Computed values

r2SCAN meta-GGA predicts that lanthanum incorporated on the indium sublattice (La_In) in cubic ordered In₀.₂₅Al₀.₇₅P in No. 215 (alloy with ordered site occupancies) has a minimum La–P interatomic distance in charge state +1 of 2.76 Å, a magnitude of the La displacement from its lattice site for defect charge +1 of 0.36 Å, a minimum La–P interatomic distance in charge state 0 of 2.78 Å and a magnitude of the La displacement from its lattice site for defect charge 0 of 0.05 Å.